{"formula": "NaLiV2Cl6", "sg": "P312", "xc": "r2SCAN+U", "ΔH_f [eV/atom]": -1.8}
{"formula": "rhombohedral NiMoO₃", "sg": "R3c", "xc": "r2SCAN+U", "net spin moment [μB per atom]": 0.0}
{"formula": "monoclinic CsZn₂F₅", "sg": "Cc", "xc": "DFT (PBE)", "net spin moment [μB per atom]": 0.0}
{"formula": "rhombohedral Hf₃Ta₃Pt₇Sn₇", "sg": "R3", "xc": "DFT (PBE)", "calculated density [g/cm3]": 12.30, "signed distance to the hull of all other phases (positive above) [meV/atom]": 44, "cohesive energy (E_coh) [eV/atom]": 5.89, "density of states at the Fermi level [per eV per atom]": 0.62}